Calculated properties

Q: What does r2SCANh give for monoclinic Zn2Si2SbAs3 in C2?
A: The volume is 22.8 Å³ per atom.